First-principles data

[optB88-vdW//rev-vdW-DF2] MoOCl₄* → MoCl₄* + O* on Mo(110) already carrying 5.3 × 10¹⁴ NH/cm², 1.12 nm² cell (remark: the same calculation in rev-vdW-DF2 missed its lab check on clean surfaces' barriers; the layer rearranges into a higher form than its reference, and a lower one may exist; any barrier to entering the layer is left out): transition-state energy referenced to the vapor-phase reactant = -5.47 eV
[r²SCAN+rVV10//rev-vdW-DF2] reaction Zn(C2H5)2* → Zn(C2H5)* + C2H5* on Ir(111) precovered with 2.5 Me-amd per nm², 1.61 nm² cell, Me-amd: N,N'-dimethylacetamidinate (remark: the same calculation in rev-vdW-DF2 missed its lab check on clean surfaces' barriers; the saddle is mainly another motion than the bond's breaking): transition-state energy referenced to the vapor-phase reactant = -1.51 eV
[RPBE//rev-vdW-DF2] SiH₄* → SiH₃* + H* on Rh(111) precovered with 11.9 F/nm², 1.01 nm² cell: transition-state energy referenced to the vapor-phase reactant = 1.11 eV
[optB88-vdW//rev-vdW-DF2] reaction Ru(CH3)Cp(CO)2* → Ru(CH3)Cp(CO)* + CO* on Ru(0001) precovered with 6.3 CH3 per nm², 1.59 nm² cell (remark: the same calculation in rev-vdW-DF2 missed its lab check on clean surfaces' barriers; the layer rearranges into a higher form than its reference, and a lower one may exist; the search may have missed a lower arrangement of the layer; any barrier to entering the layer is left out): transition-state energy referenced to the vapor-phase reactant = -1.15 eV